DFT results

Sc-Ni-Pd compound Sc₂NiPd (space group No. 123) by DFT-r2SCAN => Sc–Ni nearest-neighbor distance 2.80 Å, Sc–Pd nearest-neighbor distance 2.80 Å
lithium iron nitride (Li₆FeN₄) (space group No. 137) by DFT-r2SCAN => Fe–N nearest-neighbor distance 1.75 Å, Li–N nearest-neighbor distance 1.97 Å
At1 Te2 Tl5 (space group No. 140) by r2SCAN+rVV10 => Tl–Te nearest-neighbor distance 3.22 Å, Tl–At nearest-neighbor distance 3.40 Å
YAl2Si2 (space group P-3m1) by DFT-r2SCAN => Al–Si nearest-neighbor distance 2.50 Å, Y–Si nearest-neighbor distance 2.97 Å
Ca11GaSb9 (space group Iba2) by r2SCAN+rVV10 => Ga–Sb nearest-neighbor distance 2.76 Å, Sb–Sb nearest-neighbor distance 2.85 Å, Ca–Sb nearest-neighbor distance 3.03 Å
lanthanum rhodium germanide (LaRhGe) (space group No. 14) by DFT-r2SCAN => Rh–Ge nearest-neighbor distance 2.41 Å, La–Rh nearest-neighbor distance 2.87 Å
NbW7 (space group P4/mmm) by DFT-r2SCAN => W–W nearest-neighbor distance 2.75 Å, Nb–W nearest-neighbor distance 2.76 Å
Cl4 Cs2 O1 Se1 (space group No. 63) by r2SCAN+rVV10 => O–Se nearest-neighbor distance 1.61 Å, Se–Cl nearest-neighbor distance 2.51 Å, Cs–O nearest-neighbor distance 3.24 Å, Cs–Cl nearest-neighbor distance 3.46 Å
Mg-Al-Bi compound Mg₆AlBi (space group No. 38) by DFT-r2SCAN => Mg–Mg nearest-neighbor distance 3.06 Å, Mg–Al nearest-neighbor distance 3.13 Å, Mg–Bi nearest-neighbor distance 3.16 Å
C₁₄H₉Cl₂N (space group No. 2) by r2SCAN+rVV10 => C–H nearest-neighbor distance 1.08 Å, C–N nearest-neighbor distance 1.30 Å, C–C nearest-neighbor distance 1.36 Å, C–Cl nearest-neighbor distance 1.75 Å
V-Pd-Cu compound VPd₆Cu (space group No. 123) by DFT-r2SCAN => Pd–Pd nearest-neighbor distance 2.71 Å, V–Pd nearest-neighbor distance 2.71 Å, Pd–Cu nearest-neighbor distance 2.72 Å
C16H14Cl2CuN4S2 (space group P21/c) by r2SCAN+rVV10 => C–H nearest-neighbor distance 1.08 Å, C–N nearest-neighbor distance 1.33 Å, C–C nearest-neighbor distance 1.38 Å, C–S nearest-neighbor distance 1.74 Å, Cu–N nearest-neighbor distance 1.98 Å, Cu–Cl nearest-neighbor distance 2.25 Å